First-principles data

formula; symmetry; theory; bulk modulus [GPa]
Cr2Rh3; I4/mmm, tetragonal; r2SCAN+rVV10; 210
CaMg30TiO32; P4/mmm, tetragonal; r2SCAN+U; 164